First-principles data

Formula, Space group, Case, Method, Result
Zn3In2O6, R3m, "+3% biaxial strain in the (0001) plane, other dimensions held", GGA-PBEsol, lowest optical phonon at the zone centre (negative if imaginary) 55.09 cm⁻¹
trigonal Al6N5P, "P31m, no. 157", -, GGA-PBEsol, lowest optical phonon at the zone centre (negative if imaginary) 196.1 cm⁻¹; mean electronic relative permittivity 5.611; mean lattice thermal conductivity at 300 K 69.08 W/(m K); lattice thermal conductivity across the c axis at 300 K 66.59 W/(m K); lattice thermal conductivity along the c axis at 300 K 74.06 W/(m K); mean lattice thermal conductivity at 300 K with a single isotope of each element 69.11 W/(m K)